Simulation summary

DFT (r2SCAN) predicts that a Si-site vacancy neighboring a substitutional F impurity at the O site in Si2N2O in #36 (charge -1, C1 symmetry, atom: the defect's F, with 1 Si as neighbours) has a single-atom (Einstein) wavenumber (stiffest axis, with all other atoms held) of 717 cm-1, a single-atom (Einstein) wavenumber (middle axis, with all other atoms held) of 229 cm-1 and a single-atom (Einstein) wavenumber (softest axis, with all other atoms held) of 198 cm-1.